Calculated properties

BEEF-vdW on rev-vdW-DF2 geometries run on pristine Cu(100), ordered monolayer of the thiol C4H10S (R-SH → RS* + ½ H2, R = butyl), 2-molecule cell, 5.26 molecules/nm² (remark: not checked against measurements) finished: work function of the bare surface = 4.74 eV